DFT results

When the Si_Cu–Cl_Cu defect pair in cubic copper (space group Fm-3m) (108-site supercell, 3.09 Å apart, on lattice sites 2.53 Å apart, sharing no host neighbours) is calculated with RPBE on rescaled r2SCAN geometries (remark: the same calculation in r2SCAN missed its lab check on indium's pairs in Cu and Ag), the binding energy (positive if they attract) is -0.031 eV.